Simulation summary

| Compound | Space group | System | Theory | Remark | Result |
|---|---|---|---|---|---|
| MnFePdNi | Pmm2 | - | r²SCAN | - | theoretical Eg 0.00 eV |
| ordered GeTe0.25Se0.75 | R3m | uniaxially strained by +2.4% along [0001] | PET-MAD-S 1.6 (machine-learned potential) | doubtful: it relaxed to a cell whose proportions differ from the given one's by over 8% | strain energy per atom 0.494 meV per atom; applied uniaxial stress (σ > 0 for tension) 0.210 GPa |